First-principles data

RPBE run on Mo occupying Si sites at the (211) twin boundary of C11b MoSi2, one antisite atom per 0.85 nm² (remark: not checked against measurements) finished: segregation energy from a substitutional site in bulk MoSi2 (negative if bound) (most stable site) = -2.97 eV
HSE06-D3(BJ)//r²SCAN+rVV10 run on amorphous SiO2 with 4.1 OH per nm², reaction O-[C3H9Si]* + HfCp(OMe)3 → O-Hf(C5H5)(OMe)2* + [C3H9Si]OMe (HfCp(OMe)3 = (cyclopentadienyl)trimethoxohafnium) at a full inhibitor layer of (dimethylamino)trimethylsilane (bound by SiMe3(NMe2) + H* → SiC3H9* + C2H7N; 2.8 per nm²), less one molecule per cell,, 1.45 nm² cell (remark: not checked against measurements; one patch of a glass that a learned potential made; the separated products may be too high; the slab has a lower form) finished: reaction energy (from the separated reactants to the separated products) = -0.09 eV
PBE0-D3(BJ) run on gaseous Al(CH3CH(CH2)CH3)I2 finished: Al-C distance (centre to ligand) = 1.945 Å, Al-I distance (centre to ligand) = 2.472 Å, intrinsic atomic orbital charge on the central Al = 0.69 e, Bader charge on the central Al = 2.18 e
r²SCAN-D4/SMD//B3LYP-D4 run on the aqueous reaction Si(OH)2(OSiH3)(CH2CH2CH3) + H2O → Si(OH)3(CH2CH2CH3) + SiH3(OH), undissociated molecules at 1 mol/L in pure water, no explicit solvent (remark: checked against only a few measurements) finished: Gibbs energy of reaction at 25 °C = 5.8 kJ/mol
DFT (PBEsol) run on substitutional As on the Si site at the CoSi2(111)/3C-SiC(111) coincidence interface (both sides Si-terminated), one solute atom per 1.10 nm², matched at 9:13 surface cells, rotated by 13.9°, SiC strained by 1.5% and 1.5% (remark: not checked against measurements; an idealized interface, with no sites tried inside the SiC) finished: segregation energy from a substitutional site in bulk CoSi2 (negative if bound) (most stable site) = -0.68 eV
ωB97X-D3(BJ) run on gas-phase reaction Ru(chd)(CO)2 + SiH3NHSiH3 → RuH(N(SiH3)2)(chd)(CO)2, second reactant: a molecular model of an imide bridge; surface modeled: silicon nitride; chd: 1,3-cyclohexadiene finished: activation entropy at 298 K and 1 bar (from separated reactants, singlet path) = -206.5 J/(mol K), zero-point contribution to the activation enthalpy (from separated reactants, singlet path) = -4.1 kJ/mol
PBE0-D3(BJ)//ωB97X-D3(BJ) run on gaseous Me2S2, name: dimethyl disulfide (remark: this method's mean absolute error is over its lab check's limit) finished: adiabatic electron affinity = 0.13 eV
r2SCAN meta-GGA run on amorphous oxide with a metal composition of In:Ga:Zn = 10:1:1, O atom (bonded to 3 In; 3.90 Å from the defect) at interstitial H (charge -1; as H on metal; nearest metals In at 1.9 Å, In at 1.9 Å, In at 2.4 Å, Zn at 2.7 Å and In at 3.0 Å) (remark: not checked against measurements; a learned potential made the glass; usually not the lowest form at this charge; without the cell's charged background, about 0.2 eV higher per unit of positive charge; with the core hole its sign may differ) finished: initial-state O 1s binding-energy shift (relative to its element's mean in the defect-free film) = -0.32 eV, initial-state O 1s binding-energy shift (relative to the same atom without the defect) = -0.07 eV
r²SCAN+rVV10 run on polar orthorhombic (Pca2_1) ZrO2, Al on 3.12% of cation sites, Sc on 3.12% of cation sites, compensating O vacancies on 1.56% of O sites, stress-free, one quasi-random Zr30AlScO63 cell, uniform polarization reversal with oxygen crossing the cation planes, through Pbcm finished: volume per cation site (at the transition state) = 32.90 Å³, theoretical band gap (at the transition state) = 3.89 eV
r²SCAN-D4//ωB97X-D3(BJ) run on gaseous AlH2(nPr), name: dihydrido(propyl)aluminium (remark: this method's mean absolute error is over its lab check's limit) finished: vertical ionization energy = 9.39 eV
rev-vdW-DF2 run on bare tungsten (110) substrate, band of the in-plane vibration of H bonded to three W (mixed with the up-and-down vibration of H bonded to three W; the higher in wavenumber of 2 such; one mode per cell) at the reacting site before the step Cl* + H* → HCl (earlier: HCl dissociates at a bond to H), 1.1 nm² cell (remark: not checked against measurements) finished: infrared intensity (per cell, field normal to the surface) = 0.1 km/mol
RPBE//rev-vdW-DF2 run on the reaction Al(CH3)3* → Al(CH3)2* + CH3* on Al-terminated Al3Ta(110) (remark: the saddle is mainly another motion than the bond's breaking) finished: activation barrier from the adsorbed reactant = 0.27 eV, energy of the transition state relative to the gas-phase reactant = 0.01 eV